First-principles data

Within GGA-PBE, layered LiNiO2 is found to have a density of electronic states g(E) within roughly 0.2 eV on either side of the Fermi level of 0.586 states/eV per atom, an average Fermi velocity of 1.644 10⁵ m/s, a DOS spin polarization near E_F of 99.99 % and a maximum local spin moment of 0.761 μB.

Within GGA-PBEsol, CGeSn2 (Pm) (remark: doubtful) is found to have a density of electronic states g(E) within roughly 0.2 eV on either side of the Fermi level of 0.365 states/eV per atom.

MoSe4Ta (P-6m2) (uniaxial [11-20] strain of +2%) was studied in rev-vdW-DF2, where its density of electronic states g(E) within roughly 0.2 eV on either side of the Fermi level equals 0.442 states/eV per atom.

AuLiSnZn (F-43m) (at 3 GPa) was studied in LDA, where its density of electronic states g(E) within roughly 0.2 eV on either side of the Fermi level equals 0.211 states/eV per atom and its average Fermi velocity equals 11.04 10⁵ m/s.